{"formula": "reaction Ru(dmpd)2* → Ru(dmpd)* + dmpd* on Ru(0001) precovered with 1.3 dmpd per nm²", "case": "1.59 nm² cell, dmpd: 2,4-dimethylpentadienyl", "xc": "rev-vdW-DF2", "remark": "this method missed its lab check on clean surfaces' barriers; the clean surface's value is doubtful; the clean surface was searched harder than the layer; the saddle is mainly another motion than the bond's breaking; it binds differently on the clean surface", "transition-state destabilisation relative to the clean surface, both energies referenced to the gas (positive = less stable) [eV]": 1.27}
{"formula": "the reaction RhF6* → RhF5* + F* on Rh(111) precovered with 5.0 C2H5 per nm²", "case": "1.01 nm² cell", "xc": "rev-vdW-DF2", "remark": "this method missed its lab check on clean surfaces' barriers; it binds differently on the clean surface", "transition-state destabilisation relative to the clean surface, both energies referenced to the gas (positive = less stable) [eV]": 0.20}
{"formula": "the reaction MoH2Cp2* → MoHCp2* + H* on Mo(321) precovered with 1.8 (Cp) per nm²", "case": "1.67 nm² cell", "xc": "r2SCAN+rVV10//rev-vdW-DF2", "remark": "the same calculation in rev-vdW-DF2 missed its lab check on clean surfaces' barriers", "transition-state destabilisation relative to the clean surface, both energies referenced to the gas (positive = less stable) [eV]": 1.21}
{"formula": "the reaction Ir(cod)(Cp)* → Ir(Cp)* + cod* on Ir(111) precovered with 7.4 O per nm²", "case": "1.61 nm² cell, cod: 1,5-cyclooctadiene", "xc": "r2SCAN+rVV10//rev-vdW-DF2", "remark": "the same calculation in rev-vdW-DF2 missed its lab check on clean surfaces' barriers; DFT didn't follow the whole path; the clean surface's value is doubtful", "transition-state destabilisation relative to the clean surface, both energies referenced to the gas (positive = less stable) [eV]": -0.44}